At the r2SCAN meta-GGA level, diffusion of the Ti vacancy along the (011) twin boundary in C54 TiSi2 (with a the shortest axis and c the longest) (remark: not checked against measurements) shows a segregation energy from the same defect in bulk TiSi2 (negative if bound) of -0.45 eV.